DFT results

[r2SCAN] MoIr (P4/mmm): NN Ir–Ir separation = 2.75 Å, NN Mo–Mo separation = 2.75 Å
[r2SCAN] HfCrSi (P-62m): V/N = 15.6 A^3/atom